DFT results

crystal	symmetry	functional	formation energy from the elements [eV per atom]
TiV7	R-3m	r2SCAN	0.02